Computed values

GaInTe₂ (I222, No. 23) by LDA (remark: doubtful: the cell and its end members may not have kept one structure) → mixing energy relative to InTe and GaTe in the I4/mcm structure 6.986 meV per atom
InGa3Te4 (I-42m) by PET-MAD-S 1.6 (machine-learned potential) (remark: doubtful: the cell and its end members may not have kept one structure) → mixing energy relative to InTe and GaTe in the I4/mcm structure 27.52 meV per atom